Calculated properties

RhCu<sub>4</sub>Al<sub>5</sub> in C2/m, +1.5% isotropic strain within the (010) plane | r²SCAN | longest distance from Cu to its first shell of neighbours 2.875 Å | strain normal to the (010) plane -0.902 %
Ru<sub>3</sub>PtNi<sub>2</sub> in P3m1 | HSE (remark: doubtful: it includes the strain energy of another functional's geometry) | formation energy -0.02 eV per atom
Mo3S2Te4 in P3m1, on the lattice of Sn3S2Te4 | r2SCAN+rVV10 | mean distance to the nearest neighbour 2.683 Å | mean distance from the Mo site to its 6 nearest neighbours 2.727 Å
VSn<sub>4</sub> in I-42m, +2% uniaxial deformation along [100] | r²SCAN | density of states within about 0.4 eV of the Fermi level 0.406 states/eV per atom | largest spin moment on one atom 1.944 μB
Ag<sub>7</sub>Pt in C2/m | HSE | formation energy -0.02 eV per atom
Mg4CdBeS6 in P2/m | HSE | calculated smallest direct gap 3.114 eV | hole mass (harmonic mean over directions) 0.653 m_e
Ti3CoS6 in R3, R3 order with 45% unlike pairs | r²SCAN | density of states within about 0.4 eV of the Fermi level 0.496 states/eV per atom | spin polarisation near the Fermi level 3.45 % | largest spin moment on one atom 1.923 μB | energy relative to the R-3 order 5.565 meV/atom
N<sub>2</sub>Te<sub>3</sub>O in Cc | r2SCAN+D3(BJ) (remark: doubtful) | formation energy 0.32 eV per atom
C3H12BN in R3m, at 3 GPa | HSE06+D3 | lattice constant a 8.330 Å | lattice constant c 5.520 Å | density 1.095 g/cm³ | mean distance to the nearest neighbour 1.138 Å | mean distance from the B site to its 3 nearest neighbours 1.210 Å
Hf<sub>6</sub>ScGaN in P3m1 | WC | calculated band gap 0.00 eV
LiZrPtGa in F-43m | TASK (remark: doubtful) | hole mass (harmonic mean over directions) 0.651 m_e
Mg<sub>2</sub>SnSe<sub>4</sub> in Fd-3m | GGA-PBEsol | volume 24.5 Å³ per atom
CoSe<sub>2</sub> in C2/m | PBEsol+DMFT | largest lasting moment of a d shell in the paramagnet 0.226 μB | largest instantaneous moment of a d shell 1.396 μB | mass enhancement of the quasiparticles 1.352
Cu<sub>2</sub>Au<sub>3</sub>Ge in Cmmm | r²SCAN | formation energy 0.07 eV per atom
Cr4AgZnS8 in F-43m | PET-OMat-S (machine-learned potential) | lowest optical phonon at the zone centre (negative if imaginary) 91.18 cm⁻¹
C<sub>6</sub>H<sub>12</sub>N<sub>2</sub>PdS<sub>4</sub> in P-1 | rVV10 | volume 11.1 Å³ per atom
NaScAg<sub>2</sub>Cl<sub>6</sub> in R3, under 6 GPa | GGA-PBEsol | volume 20.4 Å³ per atom
CrVNbN3 in I4mm | PBEsol+DMFT | largest lasting moment of a d shell in the paramagnet 2.223 μB | largest instantaneous moment of a d shell 2.651 μB
FePd<sub>8</sub>Cu<sub>2</sub> in C2/m, +2% isotropic strain within the (001) plane | r²SCAN | magnetic moment 0.51 μB per atom
NbCrW<sub>4</sub>CN<sub>5</sub> in Pm | r2SCAN-L | density of states within about 0.4 eV of the Fermi level 0.335 states/eV per atom | spin polarisation near the Fermi level 18.99 % | largest spin moment on one atom 2.437 μB
Ga<sub>2</sub>Sc<sub>3</sub>N<sub>5</sub> in I4/mmm | r²SCAN | volume 10.8 Å³ per atom
SnGeO<sub>4</sub> in I4<sub>1</sub>/amd | SCAN+rVV10 | electron effective mass 0.20 electron masses
FePd8 in I4/mmm, no spin | MS1 (remark: doubtful: it includes the strain energy of another functional's geometry) | energy relative to the ferromagnetic start 1893 meV per Fe atom
Cs<sub>2</sub>Rb<sub>2</sub>TeSe in P2<sub>1</sub>/m | GGA-PBEsol (remark: doubtful: it relaxed to a cell whose proportions differ from the given one's by over 8%) | hole mass (harmonic mean over directions) 2.779 m_e | energy relative to the Imma order -0.308 meV/atom